Computed values

compound  space group  functional  E$_{form}$ [eV per atom]
Ba$_2$B$_{10}$O$_{17}$  P$\bar{1}$  r²SCAN  -2.8